{"formula": "Nd2Pd3Sb4", "sg": "P-4m2", "xc": "r2SCAN+rVV10", "E_f [eV atom⁻¹]": -0.85}
{"formula": "Cs2FeVSe4", "sg": "P4_222", "xc": "r2SCAN+rVV10", "E_f [eV atom⁻¹]": -1.09}